crystal  system  theory  remark  result
clean (001)-oriented C54 TiSi2 surface  surface Ti atom (bonded to H and 8 Si, and to Se of the adsorbate; level with the adsorbate-free surface's top heavy atom) beside reacted H2Se (split into HSe (on Si and Ti) and H (on Si and Ti)), adsorption density 0.64 nm⁻²  RPBE ΔSCF on r2SCAN+rVV10 geometries  its lab check passed, but had no case like this; the thin slab distorts; the surface is metastable, as it has a lower form; its calibration, in a metal, may not carry over; other products may be lower  binding energy of the Ti 2p3/2 photoemission line (zero at the Fermi level, calibrated using one measured line) 453.97 eV
clean (100)-oriented TiN surface  surface Ti atom (bonded to 5 N, and to Cl of the adsorbate; 0.1 Å below the adsorbate-free surface's top heavy atom; one of 3 alike) beside reacted PCl3 (split into Cl2P (on Ti) and Cl (on Ti)), adsorption density 0.86 nm⁻²  RPBE ΔSCF on r2SCAN+rVV10 geometries  its lab check passed, but had no case like this; its calibration, in a metal, may not carry over; other products may be lower  binding energy of the Ti 2p3/2 photoemission line (zero at the Fermi level, calibrated using one measured line) 454.93 eV
bare anatase TiO2(101)  surface Ti atom (bonded to 5 O, and to S of the adsorbate; 0.8 Å below the adsorbate-free surface's top heavy atom) beside intact adsorbed thiophene, coverage 0.86 per nm²  r2SCAN ΔSCF on r2SCAN+rVV10 geometries  its lab check passed, but had no case like this; its calibration, in a metal, may not carry over; less sure, as electrons probably drifted into a level that the hole pulls down; less sure for a transition metal in a compound  E_B(Ti 2p3/2) (adsorbate-free surface E_vac = 0, calibrated to one experimental line) 463.26 eV